formula; symmetry; system; theory; remark; result
cubic ScB3N4; P-43m; P-43m configuration; OFR2; -; volume 7.9 Å³ per atom
CdMg2S2Se; R3m; -; DFT-PBEsol; -; static dielectric constant 7.9
tetragonal Rb2CaMgSb2; P-4m2; uniaxially strained by +1% along [001], zero transverse strain; GW (G0W0 from PBEsol); -; theoretical smallest direct gap 1.825 eV
trigonal CoPdAu2In; P3m1; -; mTASK; -; magnetic moment 0.00 μB per atom
tetragonal ordered Sr0.5Ca0.5AgF4; I422; -; DFT (r2SCAN); doubtful: a missing or small moment may come from starting with too little spin, or none; density of states within about 0.4 eV of the Fermi level 0.448 states/eV per atom
orthorhombic Fe3CoNi8; Cmmm; -; hybrid DFT (HSE06); -; "density of states within about 0.4 eV of the Fermi level 0.204 states/eV per atom; spin polarisation near the Fermi level 8.79 %; largest spin moment on one atom 3.468 μB"
hexagonal Zr4NiGaN2; P-6m2; -; PET-OMat-S (machine-learned potential); without LO-TO splitting; highest zone-center phonon 484 cm⁻¹
orthorhombic Ba2AgAuIn; Imm2; +2.4% [010] uniaxial strain; DFT (r2SCAN); -; volume 31.4 Å³ per atom
monoclinic ordered Zn0.5Hg0.5S; P2_1/m; -; hybrid DFT (HSE06); -; theoretical band gap 1.78 eV
orthorhombic ordered Hg0.25Zn0.75Se0.75Te0.25; Imm2; -; hybrid DFT (HSE06); -; formation energy -0.65 eV per atom
rhombohedral MgScInSiO6; R3; -; MACE-MPA-0 (machine-learned potential); -; "elastic constant C44 81.55 GPa; Poisson's ratio (Hill average) 0.255; longitudinal speed of sound in a polycrystal 7.426 km/s; transverse speed of sound in a polycrystal 4.257 km/s; elastic Debye temperature 641.9 K"
hexagonal HfCuIn; P-62m; +0.5% equibiaxial strain in (0001); BLYP; -; "density of states within about 0.2 eV of the Fermi level 0.441 states/eV per atom; energy relative to the unstrained cell 0.468 meV/atom; mean in-plane stress, positive in tension 0.596 GPa"
hexagonal YAuO2; P6_3/mmc; +0.5% equibiaxial strain in (0001); DFT-PBEsol; -; theoretical smallest direct gap 2.627 eV
RuCo2Ni2Si10; R3m; +2.4% uniaxial strain along [0001]; DFT-PBEsol; -; volume 13.2 Å³ per atom
Sc6BC; P2/m; -; MACE-MPA-0 (machine-learned potential); -; formation energy -0.14 eV per atom
BaSr3Pd; I4mm; -; PET-MAD-S 1.6 (machine-learned potential); -; "shear modulus (Hill average) 9.20 GPa; Young's modulus (Hill average) 22.71 GPa; elastic constant C11 30.21 GPa; elastic constant C12 8.28 GPa; elastic constant C13 6.99 GPa; elastic constant C33 24.06 GPa"
Ni2Ru; P2/m; -; DFT (r2SCAN); -; "density of states within about 0.2 eV of the Fermi level 1.294 states/eV per atom; spin polarisation near the Fermi level -31.51 %; largest spin moment on one atom 0.727 μB"
tetragonal Co5PtNi2; I4/mmm; -; EAM (force field); -; "elastic constant C44 99.79 GPa; Poisson's ratio (Hill average) 0.346; longitudinal speed of sound in a polycrystal 4.913 km/s; transverse speed of sound in a polycrystal 2.383 km/s; elastic Debye temperature 354.2 K"
tetragonal Rb2TeO2F4; I4/m; -0.75% [100] uniaxial strain; DD-r2SCANH; -; "theoretical smallest direct gap 8.718 eV; median energy of the optical transitions 19.03 eV"
tetragonal YPd5Al4; P4/mmm; -; DFT-PBEsol; -; volume 15.2 Å³ per atom
monoclinic In2Ga2Al2AsN5; C2; -; DFT (r2SCAN); -; "density 5.652 g/cm³; mean distance to the nearest neighbour 2.012 Å; lattice constant a 6.803 Å; lattice constant b 28.71 Å; lattice constant c 4.820 Å; β of the conventional cell 134.8 °"
triclinic GaB4As3PSb; P1; at p = 6 GPa; DFT-PBEsol; -; hole mass (harmonic mean over directions) 0.231 m_e
rhombohedral Fe2Se3; R-3c; -; DFT-PBEsol; -; density of states within about 0.2 eV of the Fermi level 0.661 states/eV per atom
monoclinic CoPdNi2Si4; Pm; +1.5% equibiaxial strain in (001); MS-B86bl; -; theoretical band gap 0.00 eV
orthorhombic Co3Ga2Ge; Cmmm; magnetic moments reversed on every other (001) plane; DFT (r2SCAN); doubtful: it includes the strain energy of another functional's geometry; energy relative to the ferromagnetic start 31.42 meV per Co atom
cubic Sr2ScNbO6; Fm-3m; -; SCAN+rVV10; -; formation energy -3.52 eV per atom
rhombohedral LiFeHfSnO6; R3; keeping the LiFeHfTiO6 lattice; hybrid DFT (HSE06); -; "mean distance to the nearest neighbour 1.986 Å; mean distance from the Sn site to its 3 nearest neighbours 1.995 Å"
orthorhombic MnPt2Ni3; Pmmm; at p = 4 GPa; PBEsol+DMFT; -; "largest lasting moment of a d shell in the paramagnet 3.589 μB; largest instantaneous moment of a d shell 3.745 μB"
PtNi3O6; R3; -; hybrid DFT (HSE06); not the ground state; magnetic moment 0.40 μB per atom
tetragonal AlIrLi2; I4/mmm; keeping the MgIrLi2 lattice; SG4; -; theoretical band gap 0.00 eV
monoclinic BaZrHf2O7; C2; keeping the BaZrTi2O7 lattice; hybrid DFT (HSE06); -; "mean distance to the nearest neighbour 1.981 Å; mean distance from the Hf site to its 4 nearest neighbours 1.927 Å"
rhombohedral IrCo2AgAl4; R-3m; -; DFT (r2SCAN); doubtful: the cells may be in different spin or electronic states, so their differences needn't come from the stated change; volume 13.0 Å³ per atom